Computed values

According to PBEsol on rescaled r²SCAN geometries, Sᵢ migration in CTa in Fm3̄m (resting state: S_C + kicked-out C) (remark: not checked against measurements; the small cell strains the interstitial, raising its energy; the small cell strains the saddle, raising its energy) has a migration barrier for 3D diffusion without ZPE correction of 2.74 eV and an activation energy for three-dimensional migration including r2SCAN zero-point energy of 2.74 eV.
According to RPBE on rescaled r²SCAN geometries, Sᵢ migration in RhSi in Pnma (via a kick-out step in which S replaces a lattice Si atom) (remark: not checked against measurements) has a migration barrier for 3D diffusion without ZPE correction of 1.23 eV and an activation energy for three-dimensional migration including r2SCAN zero-point energy of 1.19 eV.
According to RPBE on rescaled r²SCAN geometries, Heᵢ migration in NTi₂ in P4₂/mnm (remark: not checked against measurements; in at least one functional the barrier is too small to resolve) has a migration barrier for 3D diffusion without ZPE correction of 0.60 eV and an activation energy for three-dimensional migration including r2SCAN zero-point energy of 0.65 eV.
According to r²SCAN+rVV10 on rescaled r²SCAN geometries, Cᵢ migration in B₂Ti in P6/mmm (remark: not checked against measurements; one hop wasn't confirmed by a DFT saddle, so a barrier may be higher; reaching this path from the most stable site may cost more) has a migration barrier for 3D diffusion without ZPE correction of 0.69 eV and an activation energy for three-dimensional migration including r2SCAN zero-point energy of 0.63 eV.
According to RPBE on rescaled r²SCAN geometries, Ar migration by the interstitial mechanism in ScAl in Pm-3m (remark: not checked against measurements; the whole cell distorts at a saddle, so it may depend much on the cell's size) has a migration barrier for 3D diffusion without ZPE correction of 0.49 eV and an activation energy for three-dimensional migration including r2SCAN zero-point energy of 0.49 eV.
At the RPBE on rescaled r²SCAN geometries level, Brᵢ migration in AlN₂Ti in I4₁/amd (resting state: Br_N + kicked-out N) (remark: not checked against measurements; the small cell strains the interstitial, raising its energy; the small cell strains the saddle, raising its energy; a lower path may have been missed) shows a migration barrier for 3D diffusion without ZPE correction of 4.14 eV and an activation energy for three-dimensional migration including r2SCAN zero-point energy of 4.13 eV.
According to PBEsol on rescaled r²SCAN geometries, Clᵢ migration in NNb₂ in P3̄1m (resting state: Cl_N + kicked-out N) (remark: not checked against measurements; the lowest interstitial has a host atom off its site, which may take a high barrier to reach; in the undisturbed crystal it would dissolve less, bind to vacancies more strongly and perhaps move faster; the small cell strains the saddle, raising its energy; reaching this path from the most stable site may cost more) has a migration barrier for 3D diffusion without ZPE correction of 3.09 eV and an activation energy for three-dimensional migration including r2SCAN zero-point energy of 3.09 eV.
At the r²SCAN+rVV10 on rescaled r²SCAN geometries level, Bᵢ migration in O₂Ru in P4₂/mnm (remark: not checked against measurements; run without spin, though r2SCAN would give the crystal moments) shows a migration barrier for 3D diffusion without ZPE correction of 2.50 eV and an activation energy for three-dimensional migration including r2SCAN zero-point energy of 2.45 eV.
According to RPBE on rescaled r²SCAN geometries, Br migration by the interstitial mechanism in VSi2 in P6222 (at rest Br takes a site of Si and pushes that atom out) (remark: not checked against measurements; the lowest interstitial has a host atom off its site, which may take a high barrier to reach; in the undisturbed crystal it would dissolve less, bind to vacancies much more strongly and perhaps move faster; the small cell strains the saddle, raising its energy) has a migration barrier for 3D diffusion without ZPE correction of 1.56 eV and an activation energy for three-dimensional migration including r2SCAN zero-point energy of 1.56 eV.
At the RPBE on rescaled r²SCAN geometries level, O migration by the interstitial mechanism in RuTi in Pm-3m (remark: not checked against measurements) shows a migration barrier for 3D diffusion without ZPE correction of 1.59 eV and an activation energy for three-dimensional migration including r2SCAN zero-point energy of 1.59 eV.
At the r²SCAN+rVV10 on rescaled r²SCAN geometries level, S migration by the interstitial mechanism in TiAl3 in I4/mmm (remark: not checked against measurements) shows a migration barrier for 3D diffusion without ZPE correction of 1.05 eV and an activation energy for three-dimensional migration including r2SCAN zero-point energy of 1.02 eV.
According to RPBE on rescaled r²SCAN geometries, Clᵢ migration in B₂Nb in P6/mmm (remark: not checked against measurements; the real crystal is probably full of vacancies, unlike this ideal one; the small cell strains the interstitial, raising its energy; the small cell strains the saddle, raising its energy) has a migration barrier for 3D diffusion without ZPE correction of 0.77 eV and an activation energy for three-dimensional migration including r2SCAN zero-point energy of 0.75 eV.
At the PBEsol on rescaled r²SCAN geometries level, He migration by the interstitial mechanism in ZrSi2 in Cmcm (remark: not checked against measurements; reaching this path from the most stable site may cost more) shows a migration barrier for 3D diffusion without ZPE correction of 1.95 eV and an activation energy for three-dimensional migration including r2SCAN zero-point energy of 1.93 eV.
At the RPBE on rescaled r²SCAN geometries level, Iᵢ migration in AlRu in Pm3̄m (resting state: I_Al + kicked-out Al) (remark: not checked against measurements; the lowest interstitial has a host atom off its site, which may take a high barrier to reach; the small cell strains the interstitial, raising its energy; the small cell strains the saddle, raising its energy; reaching this path from the most stable site may cost more) shows a migration barrier for 3D diffusion without ZPE correction of 1.44 eV and an activation energy for three-dimensional migration including r2SCAN zero-point energy of 1.43 eV.
According to PBEsol on rescaled r²SCAN geometries, Cᵢ migration in Si₂W in I4/mmm (remark: not checked against measurements) has a migration barrier for 3D diffusion without ZPE correction of 1.04 eV and an activation energy for three-dimensional migration including r2SCAN zero-point energy of 0.98 eV.
According to PBEsol on rescaled r²SCAN geometries, Arᵢ migration in NTa₂ in P3̄1m (remark: not checked against measurements; the lowest interstitial has a host atom off its site, which may take a high barrier to reach; in the undisturbed crystal it would dissolve less, bind to vacancies more strongly and perhaps move faster; the small cell strains the saddle, raising its energy) has a migration barrier for 3D diffusion without ZPE correction of 1.38 eV and an activation energy for three-dimensional migration including r2SCAN zero-point energy of 1.38 eV.
At the PBEsol on rescaled r²SCAN geometries level, Clᵢ migration in Si₃Ti₅ in P6₃/mcm (remark: not checked against measurements) shows a migration barrier for 3D diffusion without ZPE correction of 6.43 eV and an activation energy for three-dimensional migration including r2SCAN zero-point energy of 6.42 eV.
According to RPBE on rescaled r²SCAN geometries, Iᵢ migration in AlRh in Pm3̄m (remark: not checked against measurements; the small cell strains the interstitial, raising its energy; the small cell strains the saddle, raising its energy) has a migration barrier for 3D diffusion without ZPE correction of 0.66 eV and an activation energy for three-dimensional migration including r2SCAN zero-point energy of 0.65 eV.
According to r2SCAN meta-GGA, Arᵢ migration in Al₃Ni₂ in P3̄m1 (remark: not checked against measurements; reaching this path from the most stable site may cost more) has a migration barrier for 3D diffusion without ZPE correction of 3.24 eV and a ZPE-corrected migration barrier for 3D diffusion of 3.22 eV.
At the r²SCAN+rVV10 on rescaled r²SCAN geometries level, Iᵢ migration in IrSi in Pnma (resting state: I_Si + kicked-out Si) (remark: not checked against measurements; the lowest interstitial has a host atom off its site, which may take a high barrier to reach; the small cell strains the interstitial, raising its energy; the small cell strains the saddle, raising its energy; a lower path may have been missed; reaching this path from the most stable site may cost more) shows a migration barrier for 3D diffusion without ZPE correction of 3.25 eV and an activation energy for three-dimensional migration including r2SCAN zero-point energy of 3.24 eV.
According to r2SCAN meta-GGA, Hᵢ migration in NiSi₂ in Fm3̄m (remark: not checked against measurements; reaching this path from the most stable site may cost more) has a migration barrier for 3D diffusion without ZPE correction of 0.19 eV and a ZPE-corrected migration barrier for 3D diffusion of 0.19 eV.
According to r2SCAN meta-GGA, C migration by the interstitial mechanism in TaSi2 in P6222 (remark: not checked against measurements) has a migration barrier for 3D diffusion without ZPE correction of 0.82 eV and a ZPE-corrected migration barrier for 3D diffusion of 0.77 eV.
At the RPBE on rescaled r²SCAN geometries level, Oᵢ migration in NbSi₂ in P6₂22 (remark: not checked against measurements; reaching this path from the most stable site may cost more) shows a migration barrier for 3D diffusion without ZPE correction of 0.72 eV and an activation energy for three-dimensional migration including r2SCAN zero-point energy of 0.71 eV.